Calculated properties

r²SCAN+rVV10 run on amorphous Zn₀.₄₆In₀.₂Ga₀.₁₇Si₀.₁₇Ox (remark: a learned potential made the glass) finished: average Born effective charge of Ga = 2.83 e, average Born effective charge of In = 3.18 e, average Born effective charge of O = -1.94 e, average Born effective charge of Si = 3.16 e, average Born effective charge of Zn = 2.11 e
r²SCAN+rVV10 run on amorphous silicon aluminum calcium oxynitride (Si₀.₆₄Al₀.₂₇Ca₀.₀₉O₁.₂₂₆N₀.₃₆₆) (remark: a learned potential made the glass) finished: average Born effective charge of Al = 2.71 e, average Born effective charge of Ca = 2.38 e, average Born effective charge of N = -2.08 e, average Born effective charge of O = -1.79 e, average Born effective charge of Si = 3.14 e
r²SCAN+rVV10 run on amorphous In62Al38 oxide (remark: a learned potential made the glass) finished: average Born effective charge of Al = 2.81 e, average Born effective charge of In = 3.19 e, average Born effective charge of O = -2.03 e
r²SCAN+rVV10 run on amorphous Ge28As21Se51 (remark: a learned potential made the glass) finished: average Born effective charge of As = 0.55 e, average Born effective charge of Ge = 2.23 e, average Born effective charge of Se = -1.45 e
r²SCAN+rVV10 run on amorphous Si₀.₉Y₀.₁Ox (remark: a learned potential made the glass; the cells have voids) finished: average Born effective charge of O = -1.67 e, average Born effective charge of Si = 3.22 e, average Born effective charge of Y = 3.44 e
r²SCAN+rVV10 run on amorphous Si24Ge16S44Se16 (remark: a learned potential made the glass) finished: average Born effective charge of Ge = 1.58 e, average Born effective charge of S = -1.42 e, average Born effective charge of Se = -1.31 e, average Born effective charge of Si = 2.42 e
r²SCAN+rVV10 run on amorphous Ti₀.₅Si₀.₂₄La₀.₁₃Nb₀.₁₃Ox (remark: a learned potential made the glass) finished: average Born effective charge of La = 4.47 e, average Born effective charge of Nb = 5.98 e, average Born effective charge of O = -2.35 e, average Born effective charge of Si = 3.87 e, average Born effective charge of Ti = 4.87 e
r²SCAN+rVV10 run on amorphous Sb35Ge25Se40 (remark: a learned potential made the glass) finished: average Born effective charge of Ge = 1.78 e, average Born effective charge of Sb = 1.15 e, average Born effective charge of Se = -2.15 e